First-principles data

r²SCAN predicts that phosphorus impurity at the CSL Σ9 (221)[1-10] symmetric tilt boundary in fcc copper (substituting for Cu 0.5 Å from the boundary plane, one solute atom per 0.77 nm²) (remark: this method missed its lab check) has a segregation energy ΔE_seg from a bulk Cu substitutional site (negative if bound) of -0.61 eV.
r²SCAN gives Pd at the coincidence interface of Cu(111) with Ti-terminated TiN(111) (substituting for Cu 1.1 Å from the interface plane, one solute atom per 0.66 nm², matched at 4:3 surface cells, rotated by 30°, TiN strained by -2.4% and -2.4%) (remark: not checked against measurements; an idealized interface, with no sites tried inside the TiN) a segregation energy ΔE_seg from a bulk Cu substitutional site (negative if bound) of -0.08 eV.